Simulation summary

r²SCAN predicts that Ca3Mg2Pt3 in P63/mcm has an imaginary part of the interband dielectric function at 0.5 eV of 82, an imaginary part of the interband dielectric function at 0.75 eV of 54, an imaginary part of the interband dielectric function at 1 eV of 34, an imaginary part of the interband dielectric function at 1.25 eV of 36, an imaginary part of the interband dielectric function at 1.5 eV of 24 and an imaginary part of the interband dielectric function at 2 eV of 12.

r²SCAN predicts that BaNi2Ga in R-3m has an imaginary part of the interband dielectric function at 3 eV of 8.8 and an imaginary part of the interband dielectric function at 5 eV of 4.0.

r²SCAN gives Mo2B3 in Cmcm an imaginary part of the interband dielectric function at 3 eV of 13 and an imaginary part of the interband dielectric function at 5 eV of 12.

r²SCAN gives Pt2NiIn in P4/mmm an imaginary part of the interband dielectric function at 3 eV of 11 and an imaginary part of the interband dielectric function at 5 eV of 6.5.

r²SCAN gives ZrRhPtZn in I-4m2 an imaginary part of the interband dielectric function at 3 eV of 14 and an imaginary part of the interband dielectric function at 5 eV of 12.

r²SCAN predicts that YPt7P2 in I4/mmm has an imaginary part of the interband dielectric function at 3 eV of 17 and an imaginary part of the interband dielectric function at 5 eV of 9.7.

r²SCAN gives Ti2CuN in Cmcm an imaginary part of the interband dielectric function at 3 eV of 13 and an imaginary part of the interband dielectric function at 5 eV of 8.5.

r²SCAN predicts that CeReB4 in Pbam has an imaginary part of the interband dielectric function at 0.5 eV of 41, an imaginary part of the interband dielectric function at 0.75 eV of 37, an imaginary part of the interband dielectric function at 1 eV of 30, an imaginary part of the interband dielectric function at 1.25 eV of 20, an imaginary part of the interband dielectric function at 1.5 eV of 22 and an imaginary part of the interband dielectric function at 2 eV of 16.

r²SCAN gives AgCo4Se8 in F-43m an imaginary part of the interband dielectric function at 3 eV of 8.7 and an imaginary part of the interband dielectric function at 5 eV of 4.7.

r²SCAN predicts that CaFe5As3 in P21/m has an imaginary part of the interband dielectric function at 3 eV of 10 and an imaginary part of the interband dielectric function at 5 eV of 8.1.

r²SCAN gives La5PtAg2 in Pbam an imaginary part of the interband dielectric function at 3 eV of 7.4 and an imaginary part of the interband dielectric function at 5 eV of 6.4.

r²SCAN predicts that α-Na2MgPb has an imaginary part of the interband dielectric function at 0.5 eV of 4.6, an imaginary part of the interband dielectric function at 0.75 eV of 4.7, an imaginary part of the interband dielectric function at 1 eV of 8.4, an imaginary part of the interband dielectric function at 1.25 eV of 11, an imaginary part of the interband dielectric function at 1.5 eV of 25 and an imaginary part of the interband dielectric function at 2 eV of 28.

r²SCAN gives Y3Pt2 in P4/mbm an imaginary part of the interband dielectric function at 0.5 eV of 78, an imaginary part of the interband dielectric function at 0.75 eV of 68, an imaginary part of the interband dielectric function at 1 eV of 47, an imaginary part of the interband dielectric function at 1.25 eV of 27, an imaginary part of the interband dielectric function at 1.5 eV of 27 and an imaginary part of the interband dielectric function at 2 eV of 15.

r2SCAN+rVV10 predicts that CaPtBi in F-43m has an imaginary part of the interband dielectric function at 0.5 eV of 14, an imaginary part of the interband dielectric function at 0.75 eV of 4.5, an imaginary part of the interband dielectric function at 1 eV of 2.0, an imaginary part of the interband dielectric function at 1.25 eV of 10, an imaginary part of the interband dielectric function at 1.5 eV of 14 and an imaginary part of the interband dielectric function at 2 eV of 5.4.

r²SCAN gives Sr6Ag2Al in Fmmm an imaginary part of the interband dielectric function at 3 eV of 3.8 and an imaginary part of the interband dielectric function at 5 eV of 3.0.

r²SCAN gives Sr2PtAg3Sn4 in P-4m2 an imaginary part of the interband dielectric function at 3 eV of 9.3 and an imaginary part of the interband dielectric function at 5 eV of 5.6.